Computed values

[HSE06 hybrid DFT] PaCoGe (F-43m): theoretical electronic band gap = 0.74 eV